First-principles data

| Compound | System | Method | Remark | ¹¹⁹Sn isotropic hyperfine parameter [MHz] | ¹¹⁹Sn dipolar hyperfine coupling T (A∥ = a_iso + 2T) [MHz] |
|---|---|---|---|---|---|
| cassiterite (tin dioxide) | (Zn_Sn–Ta_Sn) defect complex, charge +1, spin 1, about C1 symmetry, nucleus: Sn with 6 O at 2.01 to 2.15 Å, 2.15 Å from the atom with the most spin, mean of 2 alike | r2SCAN on HSE06 geometries | the isotropic part lacks core polarization | 78.1 | 2.92 |